Calculated properties

hydroxylated (101) face of α-cristobalite SiO2 with 4.9 OH nm⁻² present as single silanols, loss peak (mostly the Si-O stretch of O bonded to Hf and Si) in the infrared difference spectrum (after less before, reacting groups only, field normal to the surface, 20 cm-1 line width) of the step O-HfCl3* + MeOH → O-HfCl2(OMe)* + HCl (earlier: HfCl4 binds at O-H and loses Cl as HCl), 1.6 nm² cell | r2SCAN+rVV10 (remark: such values missed their lab check in r2SCAN+rVV10; the product may have lower forms) | harmonic vibrational frequency: 1027 cm^-1
dangling orbital on indium coordinated by two As and one O in the vicinity of the interface that HfO2 forms with the In-terminated (001) surface of InAs, 0.3 Å into the InAs from interface 1, the upper cation-terminated (001) face of InAs against HfO2, total charge +1, reaction: In-H → bare In + H in a nearby bond | HSE06 (remark: one path at one site in one model; the bonds that change differ from those named; an end point may not be fully relaxed; not checked against measurements) | energy of the transition state relative to the final state: 0.32 eV
CH3OH* dissociation into CH3* and OH* on Cl-precovered Mo(321) (7.2 Cl/nm²), 1.11 nm² cell | harmonic transition-state theory on r2SCAN+rVV10//rev-vdW-DF2 (remark: the same calculation in rev-vdW-DF2 missed its lab check on clean surfaces' barriers) | log10(kf/s⁻¹) at 200 °C: 4.7 | log10(kf/s⁻¹) at 300 °C: 6.4 | log10(kf/s⁻¹) at 400 °C: 7.5 | log10 of the reverse rate coefficient in s⁻¹ per surface site at 300 °C, for unit coverages of the reacting species: -9.0
a single H adatom on Ag(100) | RPBE (remark: the same calculation in r2SCAN+rVV10 missed its lab check on barriers) | ΔE_hop, easy direction: 0.012 eV
dimolybdenum carbide [Pbcn], vanadium interstitial | optB86b-vdW on r2SCAN geometries (remark: not checked against measurements) | V defect formation energy (reference: elemental bulk V): 3.84 eV
o-hafnia [Pca21], In_Hf, charge 0, spin 1/2, about C1 symmetry, nucleus: Hf with 7 O at 2.04 to 2.22 Å, 2.04 Å from the atom with the most spin | r2SCAN on HSE06 geometries (remark: a lower, rearranged state exists; the electron may be partly the host's own) | spin density integrated over the atom's Voronoi cell: -0.016 electrons
InAs (F-43m) with N replacing 3.12% of the As atoms (5.6×10²⁰ cm⁻³), periodic array of neutral dopants, at the undoped r2SCAN+rVV10 lattice, no spin-orbit coupling | r2SCAN (remark: not checked against measurements; the doped cell is a semimetal) | conduction electron group velocity as a fraction of the undoped band's at the filling level for one electron per dopant atom, corrected for folding by the dopant superlattice: 0.96 | fraction of spectral weight remaining in the unfolded conduction band at the one-electron-per-dopant filling level: 77 % | N contribution to the conduction band at the energy reached by filling it with one electron per dopant: 1.1 % | host CB weight on the substitution site before doping (at EF for one electron per dopant): 1.0 %
corundum (aluminum oxide), Cl_O–Mg_Al center, charge 0 | r2SCAN | Bader charge of one O atom 4.7 Å from the defect center: -1.67 e | Bader charge of one O atom 5.0 Å from the defect center: -1.67 e
Mg at the Σ9 (114)[1-10] symmetric tilt grain boundary in fcc Rh, substituting for Rh, 0.82 solute atoms per nm² | LAK + Landauer transport (remark: the same calculation in r2SCAN missed its lab check on pure metals' clean boundaries; may not be converged) | increase in resistance-area product over the clean boundary: 0.047 fΩ m² | specific resistance (resistance × area): 0.446 fΩ m² | average reflection probability R: 51.6 % | G/A (Landauer): 1.157 ×10¹⁵ S/m²
Co substituting for Ni at the Σ3 (111)[1-10] symmetric tilt grain boundary in CsCl-type NiAl, 7.04 solute atoms per nm² | r2SCAN (remark: the functionals differ on the solute's moment) | Co solute magnetic moment: 0.88 Bohr magnetons
aluminum nitride, B_Al–N_i center, charge 0, spin 1/2, about Cs symmetry, nucleus: N with 1 N at 1.36 Å, 1 B at 1.51 Å and 3 Al at 2.07 to 2.29 Å, part of the defect and with the most spin | HSE06 | ¹⁴N isotropic hyperfine coupling constant: 23.8 MHz | ¹⁴N dipolar HFCC A_dip (A∥ = A_iso + 2A_dip): 31.4 MHz | CQ(¹⁴N): -4.79 MHz | ηQ: 0.21 | spin density integrated over the atom's Voronoi cell: 0.580 electrons | s-orbital spin population in the atom's PAW sphere: 0.016 electrons
gaseous Cr(CO)4, name: tetracarbonylchromium | B2GP-PLYP-D3(BJ)//ωB97X-D3(BJ) (remark: this method's mean absolute error is over its lab check's limit; spin-contaminated) | adiabatic electron affinity (AEA): 1.73 eV